Calculations on the reaction Mo(cht)(CO)3 → C10H7MoO3* + H* (by C-H scission; Mo(cht)(CO)3 = tricarbonyl(cycloheptatriene)molybdenum) on Ru(0001) (clean surface) (A = 1.01 nm² per cell) with r²SCAN+rVV10 yield a Bader charge of the reacting C atom at the transition state of -0.25 e and a Bader charge of the reacting H atom at the transition state of -0.05 e.
With r²SCAN+rVV10, we obtain for the reaction BuSH → SH* + C4H9* (BuSH = butanethiol) on Cu(110) (clean surface) (A = 1.08 nm² per cell) a Bader charge of the reacting C atom at the transition state of -0.12 e and a Bader charge of the reacting S atom at the transition state of -0.20 e.